A surface As atom (bonded to 3 Ga and As; 0.2 Å below the adsorbate-free surface's top heavy atom) beside reacted N2O (split into N2 (with no bond to the surface) and O (on Ga)) on bare GaAs(110) (coverage 0.74 per nm²) was studied in r2SCAN ΔSCF on r2SCAN+rVV10 geometries (remark: its lab check passed, but had no case like this; other products may be lower), where its ΔBE(As 3d5/2) vs. the substrate peak equals 0.50 eV, its As 3d5/2 BE shift from the substrate line (initial-state part only) equals 0.54 eV and its As 3d5/2 XPS shift due to final-state effects, measured from the substrate's own peak equals -0.04 eV.